Computed values

We ran r²SCAN on Pt2Ni4Ge (space group P1) and found that its average QTAIM atomic volume of Ni is 10.6 Å^3, its average QTAIM atomic volume of Pt is 16.4 Å^3 and its average QTAIM atomic volume of Ge is 12.5 Å^3. We ran r²SCAN on InZnY2 (space group Fm-3m) and found that its average QTAIM atomic volume of Y is 18.1 Å^3, its average QTAIM atomic volume of Zn is 27.1 Å^3 and its average QTAIM atomic volume of In is 35.5 Å^3. We ran r²SCAN on Ga2Ni2ScY (space group P-3m1) and found that its average QTAIM atomic volume of Y is 15.9 Å^3, its average QTAIM atomic volume of Sc is 10.5 Å^3, its average QTAIM atomic volume of Ni is 18.4 Å^3 and its average QTAIM atomic volume of Ga is 19.4 Å^3. When Ca2PdPtSn4 (space group Amm2) is calculated with r²SCAN, the average QTAIM atomic volume of Ca is 14.5 Å^3, the average QTAIM atomic volume of Pd is 23.3 Å^3, the average QTAIM atomic volume of Pt is 26.9 Å^3 and the average QTAIM atomic volume of Sn is 26.6 Å^3. We ran r²SCAN on Ga4ZnCu3Y2 (space group P-4m2) and found that its average QTAIM atomic volume of Y is 16.0 Å^3, its average QTAIM atomic volume of Cu is 16.7 Å^3, its average QTAIM atomic volume of Zn is 16.2 Å^3 and its average QTAIM atomic volume of Ga is 18.0 Å^3. We ran r²SCAN on Ga2PdBa3 (space group C2/c) and found that its average QTAIM atomic volume of Ba is 33.1 Å^3, its average QTAIM atomic volume of Pd is 34.3 Å^3 and its average QTAIM atomic volume of Ga is 34.3 Å^3. When AgRh2La2 (space group P4/mbm) is calculated with r²SCAN, the average QTAIM atomic volume of La is 21.2 Å^3, the average QTAIM atomic volume of Rh is 23.0 Å^3 and the average QTAIM atomic volume of Ag is 24.7 Å^3. We ran r²SCAN on Ga3Rh4ScLa2 (space group P-4m2) and found that its average QTAIM atomic volume of La is 21.8 Å^3, its average QTAIM atomic volume of Sc is 11.5 Å^3, its average QTAIM atomic volume of Rh is 22.8 Å^3 and its average QTAIM atomic volume of Ga is 16.0 Å^3. We ran r²SCAN on Bi2In8Ag (space group C2/m) and found that its average QTAIM atomic volume of Ag is 23.7 Å^3, its average QTAIM atomic volume of In is 26.4 Å^3 and its average QTAIM atomic volume of Bi is 34.2 Å^3. We ran r²SCAN on Nb3VS6 (space group P6322) and found that its average QTAIM atomic volume of Nb is 13.2 Å^3, its average QTAIM atomic volume of V is 9.9 Å^3 and its average QTAIM atomic volume of S is 21.4 Å^3. When SrRaN4 (space group C2) is calculated with r²SCAN, the average QTAIM atomic volume of Ra is 28.5 Å^3, the average QTAIM atomic volume of Sr is 17.9 Å^3 and the average QTAIM atomic volume of N is 15.2 Å^3. We ran r²SCAN on ordered Ta0.5Nb2.5W (space group I4/mmm) and found that its average QTAIM atomic volume of Ta is 18.9 Å^3, its average QTAIM atomic volume of Nb is 16.1 Å^3 and its average QTAIM atomic volume of W is 19.9 Å^3. When KHSe3 (space group P-1) is calculated with r2SCAN+rVV10, the average QTAIM atomic volume of K is 21.5 Å^3, the average QTAIM atomic volume of H is 8.7 Å^3 and the average QTAIM atomic volume of Se is 33.5 Å^3. We ran r2SCAN+rVV10 on NpCl5 (space group I4/m) and found that its average QTAIM atomic volume of Np is 17.2 Å^3 and its average QTAIM atomic volume of Cl is 31.1 Å^3. When La2NiZn3Ge4 (space group P-4m2) is calculated with r²SCAN, the average QTAIM atomic volume of La is 22.3 Å^3, the average QTAIM atomic volume of Ni is 15.5 Å^3, the average QTAIM atomic volume of Zn is 15.1 Å^3 and the average QTAIM atomic volume of Ge is 21.2 Å^3. We ran r²SCAN on Ga4In2Ca3 (space group C2/m) and found that its average QTAIM atomic volume of Ca is 15.1 Å^3, its average QTAIM atomic volume of In is 29.6 Å^3 and its average QTAIM atomic volume of Ga is 27.4 Å^3. We ran r2SCAN+U on monoclinic double perovskite NiSr2TeO6 and found that its average QTAIM atomic volume of Sr is 15.7 Å^3, its average QTAIM atomic volume of Ni is 8.6 Å^3, its average QTAIM atomic volume of Te is 8.1 Å^3 and its average QTAIM atomic volume of O is 12.7 Å^3. We ran r²SCAN on Pd13S3 (space group Fd-3m) and found that its average QTAIM atomic volume of Pd is 15.1 Å^3 and its average QTAIM atomic volume of S is 13.6 Å^3. We ran r²SCAN on Cu2Mg5Y (space group Immm) and found that its average QTAIM atomic volume of Y is 19.5 Å^3, its average QTAIM atomic volume of Mg is 10.9 Å^3 and its average QTAIM atomic volume of Cu is 44.4 Å^3. We ran r²SCAN on Ni5Fe2V (space group Fmm2) and found that its average QTAIM atomic volume of V is 9.5 Å^3, its average QTAIM atomic volume of Fe is 10.7 Å^3 and its average QTAIM atomic volume of Ni is 11.7 Å^3. We ran r²SCAN on hexagonal Laves phase Ir2Mg and found that its average QTAIM atomic volume of Mg is 5.8 Å^3 and its average QTAIM atomic volume of Ir is 21.4 Å^3. We ran r²SCAN on Pt2Rh3V3 (space group Pmmm) and found that its average QTAIM atomic volume of V is 9.6 Å^3, its average QTAIM atomic volume of Rh is 15.3 Å^3 and its average QTAIM atomic volume of Pt is 18.2 Å^3. When AuI7 (space group P-1) is calculated with r2SCAN+rVV10, the average QTAIM atomic volume of Au is 24.9 Å^3 and the average QTAIM atomic volume of I is 42.6 Å^3. We ran r²SCAN on SrIr3Al2 (space group P6/mmm) and found that its average QTAIM atomic volume of Sr is 17.1 Å^3, its average QTAIM atomic volume of Ir is 25.8 Å^3 and its average QTAIM atomic volume of Al is 5.6 Å^3. We ran r²SCAN on Pd8TiSb2 (space group C2/m) and found that its average QTAIM atomic volume of Ti is 9.8 Å^3, its average QTAIM atomic volume of Pd is 16.7 Å^3 and its average QTAIM atomic volume of Sb is 17.9 Å^3. We ran r²SCAN on InIrMg (space group Fddd) and found that its average QTAIM atomic volume of Mg is 7.3 Å^3, its average QTAIM atomic volume of Ir is 29.8 Å^3 and its average QTAIM atomic volume of In is 21.1 Å^3. When YSc3Ga2 (space group Pmc21) is calculated with r²SCAN, the average QTAIM atomic volume of Y is 18.5 Å^3, the average QTAIM atomic volume of Sc is 14.8 Å^3 and the average QTAIM atomic volume of Ga is 36.7 Å^3. When MoZrGe (space group Pnma) is calculated with r²SCAN, the average QTAIM atomic volume of Zr is 14.6 Å^3, the average QTAIM atomic volume of Mo is 18.3 Å^3 and the average QTAIM atomic volume of Ge is 19.5 Å^3. When Tl2MgVCl6 (space group P21/c) is calculated with r2SCAN+U, the average QTAIM atomic volume of Tl is 30.0 Å^3, the average QTAIM atomic volume of Mg is 5.5 Å^3, the average QTAIM atomic volume of V is 11.4 Å^3 and the average QTAIM atomic volume of Cl is 28.1 Å^3. We ran r²SCAN on Y3Mg9Pd2 (space group Immm) and found that its average QTAIM atomic volume of Y is 21.1 Å^3, its average QTAIM atomic volume of Mg is 15.6 Å^3 and its average QTAIM atomic volume of Pd is 45.8 Å^3. When PdHf4C2 (space group Cmcm) is calculated with r²SCAN, the average QTAIM atomic volume of Hf is 13.9 Å^3, the average QTAIM atomic volume of Pd is 25.2 Å^3 and the average QTAIM atomic volume of C is 14.7 Å^3. When PdAg3F7 (space group Cm) is calculated with r²SCAN, the average QTAIM atomic volume of Ag is 18.1 Å^3, the average QTAIM atomic volume of Pd is 10.8 Å^3 and the average QTAIM atomic volume of F is 12.8 Å^3.